Simulation summary

[r2SCAN] GdCuAl2 (Cmmm): gadolinium 5d occupation number per atom = 2.3, band center ε_5d − EF of occupied Gd states = -1.98 eV, gadolinium 4f occupation number per atom = 7.0, band center ε_4f − EF of occupied Gd states = -5.26 eV, copper 3d occupation number per atom = 9.7, band center ε_3d − EF of occupied Cu states = -3.71 eV